Simulation summary

compound, symmetry, method, elastic shear modulus [GPa], E [GPa], transverse contraction ratio, volumetric mass density [g/cc], K [GPa], universal anisotropic index, observed
Yb2RuH6, Fm-3m, r2SCAN, 45.4, 112, 0.23, 8.32, 69.9, 0.09, density 7.68 g/cm³ (H6RuSr2 type)
Y13Mg2, "P-1, #2", r2SCAN, 23.0, 57.9, 0.26, 4.16, 39.6, 1.1, -
CsS2O4, "P21/c, #14", r2SCAN, 6.5, 16.8, 0.29, 3.03, 13.2, 0.89, -
BaCaAu2Sb2, "P-3m1, #164", r2SCAN+rVV10, 32.4, 81.7, 0.26, 8.18, 51.5, 0.86, -